Computed values

gas-phase reaction [YPh3]2 → 2 YPh3 / a collision-limit estimate on PBE0-D3(BJ) (remark: not checked against measurements) / upper-bound log10 k(p→∞) at 200 °C, with k in s⁻¹ -10.4 / upper-bound log10 k(p→∞) at 300 °C, with k in s⁻¹ -4.8 / upper-bound log10 k(p→∞) at 400 °C, with k in s⁻¹ -0.9
bare Cu(111), reaction Ru(tmm)(CO)3 → Ru(tmm)(CO)2* + CO* (Ru(tmm)(CO)3 = tricarbonyl(trimethylenemethane)ruthenium) at a full inhibitor layer of diethyl sulfide (bound by Et2S → C4H9S* + ½ H2; 2.7 per nm²), 1.48 nm² cell, gas at 10 Pa / transition-state theory on rev-vdW-DF2//r2SCAN+rVV10 (remark: not checked against measurements; the inhibitors move aside, over an unknown barrier; the product can fall back, so it assumes a further step that takes 1 s; the top may be a constrained point on the way into the layer; with estimated vibrations) / log10 of the net rate per site in s⁻¹ at 150 °C, ignoring competing reactions -22.9 / log10 of the net rate per site in s⁻¹ at 250 °C, ignoring competing reactions -21.0 / log10 of the net rate per site in s⁻¹ at 350 °C, ignoring competing reactions -19.8
gaseous tricarbonyl(2,3-dimethylbutadiene)ruthenium (Ru(dmbd)(CO)3), C atom (bonded to 2 H, C and Ru; one of 2 alike), in the isolated-molecule limit / r2SCAN+rVV10 / bond distance R(C–H) 1.08 Å / C–C bond length 1.44 Å / bond distance R(C–Ru) 2.20 Å
Ge (space group Fd-3m), Ge primary knock-on atom (PKA), E_PKA = 32.6 eV, single run, coordination 4 Ge, 144-atom box, 0 K, recoil angle ≈3° to [110] and 37° to a PKA-to-neighbor bond vector, impact parameter b = 0.2 Å for Ge 4.0 Å ahead / r2SCAN molecular dynamics / distance of the primary knock-on atom (PKA) from its initial position at 6.09 fs 0.56 Å / distance of the primary knock-on atom (PKA) from its initial position at 8.6 fs 0.78 Å / distance of the primary knock-on atom (PKA) from its initial position at 12.54 fs 1.12 Å / distance of the primary knock-on atom (PKA) from its initial position at 18.22 fs 1.56 Å / distance of the primary knock-on atom (PKA) from its initial position at 27.14 fs 2.20 Å / distance of the primary knock-on atom (PKA) from its initial position at 39.27 fs 2.90 Å
zincite (ZnO), Va_Zn–Al_Zn, charge +1, spin 1, about Cs symmetry, nucleus: Zn with 4 O at 1.93 to 2.01 Å, 2.01 Å from the atom with the most spin, mean of 2 alike / HSE06 (remark: the isotropic part lacks core polarization) / ⁶⁷Zn HFC tensor eigenvalue of least magnitude -6.78 MHz / zinc-67 hyperfine interaction along the principal axis of intermediate coupling strength -9.80 MHz / ⁶⁷Zn HFC tensor eigenvalue of greatest magnitude -10.2 MHz
an adlayer of NiCp on Ni/Si-terminated NiSi(111), 1.54 nm² cell / optB88-vdW//rev-vdW-DF2 (remark: not checked against measurements; at best metastable in rev-vdW-DF2; a forced packing, past saturation; lies above a mixture of thinner and denser layers in rev-vdW-DF2) / integral formation energy per adsorbate at 4.5 nm⁻², Ni(s)/CH4(g)/H2(g) references 5.11 eV
Ti(CH3CH(CH3)OH)(CH3CH(CH3)O)3N adsorbed on N/Ti-terminated TiN(100) / rev-vdW-DF2 / d(Ti_ads–N_surf), shortest 2.22 Å / nearest-neighbor distance from adsorbate Ti to surface Ti 2.82 Å / d(O_ads–Ti_surf), shortest 2.07 Å / d(N_ads–Ti_surf), shortest 1.84 Å / d_max(C-C) within the adsorbate 1.53 Å / largest Ti-O bond length inside the adsorbate 2.52 Å
hydroxylated α-cristobalite SiO2(101) (single silanols, 4.9 OH/nm²), Cl atom (in CH3Cl3Ta; bonded to Ta; accepting an H bond from O; one of 3 alike) of the adsorbed product of the step O-TaCl4* + AlMe3 → O-TaMeCl3* + AlMe2Cl (earlier: TaCl5 binds at O-H and loses Cl as HCl), surface coverage 0.61 nm⁻² / PBEsol ΔSCF on r2SCAN+rVV10 geometries (remark: its lab check passed, but had no case like this; the product may have lower forms) / Cl 2p3/2 core-level binding energy (CLBE, from the surface's pre-adsorption vacuum level, aligned to one measured peak) 204.97 eV
hydrolysis in liquid water of the Si–C linkage of a SiF3-CH3 cluster representing a low-dielectric-constant organosilicate, 4 additional explicit water molecules, pure water, associative pathway, not the lowest one found / PBE0-D3(BJ)/SMD//B3LYP-D4 (remark: this method missed its lab check) / Gibbs free energy barrier at 25 °C (largest rise from the reactants or any preceding minimum) 150.2 kJ mol⁻¹
hydroxylated monoclinic ZrO2 (-111) surface with a bridging OH density of 4.5 nm⁻², reaction O-H* + Zr(NMe2)4 → O-Zr(NMe2)3* + HNMe2 (Zr(NMe2)4 = tetrakis(dimethylamido)zirconium) at a full inhibitor layer of bis(dimethylamino)dimethylsilane (bound by SiMe2(NMe2)2 + H* → SiC4H12N* + C2H7N; 2.3 per nm²), 1.33 nm² surface unit cell / HSE06-D3(BJ)//r2SCAN+rVV10 (remark: not checked against measurements; from a constrained structure, not a true saddle; the reference layer relaxed to a lower form) / transition-state level, with the zero of energy at the separated reactants 4.62 eV / barrier height measured from the adsorbed state 5.32 eV / inhibitor-induced shift in transition-state energy (inhibited minus uninhibited surface, each at its best site) 7.42 eV
Br + Au system (two neutral atoms in free space), state: lowest found, energy reference: free atoms / scalar-relativistic LDA (remark: not checked against measurements) / E_int at R = 0.35 Å 9427.6 eV / E_int at R = 0.4 Å 6494.9 eV / E_int at R = 0.45 Å 4579.1 eV / E_int at R = 0.5 Å 3255.8 eV / E_int at R = 0.6 Å 1722.9 eV / E_int at R = 0.7 Å 987.2 eV
vacancy-compensated Al-doped Pca2₁ Hf0.5Zr0.5O2, Al on 6.25% of cation sites and vacancies on 1.56% of O sites, on a (001) polar-phase template at -3% epitaxial strain, in its own energetically favored orientation, one Hf15Zr15Al2O63 quasirandom configuration / PBEsol (remark: not checked against measurements) / min(a_pc, b_pc, c_pc) 4.864 Å / intermediate pseudocubic lattice parameter 5.073 Å / pseudocubic long-axis length 5.287 Å